First-principles data

Compound & Space group & Case & Method & Remark & Result \\
\hline
IrPS & Pmn2$_{1}$, orthorhombic & - & BLYP & doubtful: it includes the strain energy of another functional's geometry & formation energy from the elements -0.60 eV atom⁻¹ \\
MgBiSbSe$_{4}$ & C2/m, monoclinic & +1% strain applied along the [100] axis & PBE & - & longest center-to-vertex distance in the Se coordination polyhedron 3.173 Å; ⟨ε$_{⊥}$⟩ -0.275 % \\
GaAl3As4 & Pmm2 & - & SevenNet-0 (machine-learned potential) & - & VRH shear modulus G 32.36 GPa; Hill-averaged Young's modulus 83.34 GPa; Poisson's ratio from the Hill-averaged bulk and shear moduli 0.288; Vickers hardness H$_{V}$ from an empirical formula 4.886 GPa; longitudinal sound velocity v$_{l}$ (polycrystalline) 5.234 km s⁻¹; polycrystalline shear wave velocity 2.857 km s⁻¹ \\
Cd$_{4}$S$_{2}$SeTe & P4mm, tetragonal & - & optB88-vdW & - & compression modulus 44 GPa \\
TaNb$_{3}$S$_{4}$Se$_{4}$ & P3m1, trigonal & - & r2SCAN & doubtful & electronic density of states near the Fermi level (within about 0.4 eV) 0.662 states/eV per atom \\
Sc$_{2}$GaN$_{3}$ (scandium gallium nitride) & P$\bar{3}$m1, trigonal & (0001) in-plane biaxial strain of -2.25%, no out-of-plane cell relaxation & MACE-MPA-0 (machine-learned potential) & without LO-TO splitting & maximum zone-center phonon frequency (no LO-TO splitting) 659 cm^-1 \\
Bi2Sb2SeS3Te2 & - & sheet & HSE06 & doubtful & ionization potential 6.24 eV \\
WS2 & - & sheet, +0.5% biaxial strain in its plane & GLLB-SC & - & direction-averaged hole mass m$_{h}$ (harmonic mean) 0.397 m0 \\
intermetallic Pt$_{5}$Al$_{3}$ & Pbam, orthorhombic & (001) in-plane biaxial strain of +2.4%, no out-of-plane cell relaxation & MEAM (force field) & - & strain energy 24.73 meV per atom; mean in-plane normal stress in the tension-positive convention 10.74 GPa \\
MgZnTe$_{2}$ (magnesium zinc telluride) & P3m1, trigonal & - & PBE & - & lowest zone-centre optic mode frequency (negative when imaginary) 34.84 cm^-1 \\
PbFCl-type zirconium oxysulfide & - & - & r2SCAN & - & m$_{e}$* 0.43 m0 \\
Sc$_{2}$InN$_{3}$ (scandium indium nitride) & P$\bar{3}$m1, trigonal & biaxially strained by +1% in the (10$\bar{1}$0) plane & HSEsol & - & calculated direct band gap 2.536 eV \\
TiV3O8 & C2/m & +0.75% shear strain between [100] and [010] & LDA & - & electronic density of states near the Fermi level (within about 0.4 eV) 0.566 states/eV per atom; DOS spin polarization near E$_{F}$ 56.51 %; largest single-site spin moment (m$_{max}$) 0.872 μ_B \\
In$_{2}$GeSiO$_{7}$ & Cm, monoclinic & -0.75% strain applied along the [100] axis & PBE0@PBE & - & calculated electronic band gap 5.02 eV \\
SnSi$_{4}$Ge$_{5}$ & I$\bar{4}$, tetragonal & +2% strain applied along the [100] axis & HSE06@PBE & - & calculated electronic band gap 0.95 eV \\
Ba$_{2}$SrO$_{3}$ (barium strontium oxide) & P$\bar{3}$m1, trigonal & - & rigid-ion Morse (force field) & - & volume 19.5 A^3/atom \\
Sr$_{2}$TiNbO$_{6}$ (strontium titanium niobium oxide) & P4/mmm, tetragonal & - & SevenNet-0 (machine-learned potential) & - & VRH shear modulus G 79.05 GPa; Hill-averaged Young's modulus 204.5 GPa; elastic constant C$_{11}$ 302.4 GPa; elastic constant C$_{12}$ 97.48 GPa; elastic constant C$_{13}$ 99.49 GPa; elastic constant C$_{33}$ 287.6 GPa \\
VNbO$_{4}$ (vanadium niobium oxide) & P$\bar{4}$2$_{1}$m, tetragonal & magnetic moments reversed on every other (100) plane & PBE & - & calculated electronic band gap 0.00 eV \\
InGaPAs & P3m1, trigonal & biaxially strained by -1.2% in the (0001) plane & LDA & - & lowest zone-centre optic mode frequency (negative when imaginary) 50.29 cm^-1 \\
Hf$_{3}$TiAl$_{2}$C$_{2}$ (hafnium titanium aluminum carbide) & P3m1, trigonal & biaxially strained by -0.75% in the (10$\bar{1}$0) plane & vdW-DF-C09 & - & calculated electronic band gap 0.00 eV \\
Mn$_{3}$InN (manganese indium nitride) & Pm$\bar{3}$m, cubic & - & SCAN & doubtful & formation energy from the elements -0.28 eV atom⁻¹ \\
Co$_{2}$HfO$_{4}$ (cobalt hafnium oxide) & P4$_{1}$, tetragonal & - & PBE+U & - & magnetic moment 0.00 Bohr magnetons per atom \\
ZrCrN$_{2}$ (zirconium chromium nitride) & P4/mmm, tetragonal & - & PBEsol & - & volume 10.5 A^3/atom \\
Ag$_{6}$ZnSi (silver zinc silicide) & Pmm2, orthorhombic & biaxially strained by +2.25% in the (001) plane & WC & - & volume 16.6 A^3/atom \\